Calculated properties

| Compound | Space group | Case | Functional | Remark | Result |
|---|---|---|---|---|---|
| hexagonal SiC | No. 186 | substitutional Nb on the Si site at the C core of the basal 30° Shockley partial dislocation, 4H polytype, Burgers vector 1/3⟨1-100⟩, line along ⟨11-20⟩, glide plane (0001), core structure: glide set, with its core atoms paired along the line, one defect per 12.3 Å of line | dielectric-dependent r2SCAN hybrid on r2SCAN geometries | the same calculation in r2SCAN missed its lab check in Si; the core shifts or is rebuilt, so it depends on the defects' spacing | binding energy to the dislocation (positive if they attract, Fermi level at mid-gap, charge -1 at the core and +1 in the bulk) 1.27 eV |
| MgO | - | magnesium-site gold, charge 0, spin 1/2, about D4h symmetry, nucleus: O with 5 Mg at 1.93 to 2.10 Å and 1 Au at 2.36 Å, 2.36 Å from the atom with the most spin, mean of 2 alike | r2SCAN on HSE06 geometries | - | quadrupole coupling eQVzz/h of ¹⁷O 0.12 MHz; net spin on the atom (in its Voronoi cell) -0.014 electrons |
| RuSi | Pm-3m | Sn migration by the vacancy mechanism, starting from Sn on Ru's site and a vacancy of Ru, whose lowest pair has Sn moved to Si's site | r²SCAN | not checked against measurements; may not be converged with the cell's size; the host rearranges differently round the pair and the lone vacancy | solute-vacancy binding energy (positive if they attract) 0.65 eV |
| the reaction Ru(acac)2(CO)2* → Ru(CH3C(O)CC(CH3)O)(acac)(CO)2* + H* on Al-terminated RuAl(100) precovered with 2.5 CH3 per nm² | - | 1.61 nm² cell, acac: acetylacetonate | rev-vdW-DF2 | this method missed its lab check on clean surfaces' barriers; the barrier may be far too high, as the path may not begin at the reactant's lowest pose; any barrier to entering the layer is left out | energy of the transition state relative to the gas-phase reactant -2.97 eV |
| cubic ordered Ga0.75Al0.25P | No. 215 | gallium-site iron, chemically ordered alloy | r2SCAN with HSE06 band edges | less sure for a partly filled d or f shell; this method missed its lab check | transition level above valence band (0/-1) 1.06 eV; transition level below conduction band (0/-1) 1.23 eV |
| Si3H8 adsorbed on Si-terminated TaSi2(10-12) precovered with 7.9 CH3O per nm² | - | 1.53 nm² cell | optB88-vdW//rev-vdW-DF2 | the layer has a lower arrangement that the search missed; the search may have missed a lower arrangement of the layer; may include a further rebuilding of the surface; a rough estimate, and no saddle; the path's top lies elsewhere | energy to press the molecule through the layer, relative to the gas 2.00 eV |
| corundum (Al2O3) | - | oxygen-site chlorine adjacent to oxygen-site fluorine, charge -1, spin 1/2, about C1 symmetry, nucleus: Al with 1 F at 1.80 Å, 2 O at 1.87 to 1.94 Å and 1 Cl at 2.43 Å, part of the defect and with the most spin | r2SCAN on HSE06 geometries | this charge is never the stable one | quadrupole coupling eQVzz/h of ²⁷Al -7.93 MHz; net spin on the atom (in its Voronoi cell) 0.260 electrons |
| a-GaZnO (Ga:Zn = 5:1) | - | O atom (bonded to 3 Ga; to 4 Ga without the defect; 3.06 Å from the defect) at interstitial H (charge -1; as a hydroxyl; nearest metals Ga at 2.3 Å, Ga at 2.5 Å, Ga at 2.6 Å, Zn at 2.7 Å and Ga at 2.9 Å) | r²SCAN | not checked against measurements; a learned potential made the glass; metals trap two of the electrons; without the cell's charged background, about 0.2 eV higher per unit of positive charge; with the core hole its sign may differ | initial-state O 1s binding-energy shift (relative to its element's mean in the defect-free film) 0.63 eV; initial-state O 1s binding-energy shift (relative to the same atom without the defect) -0.29 eV |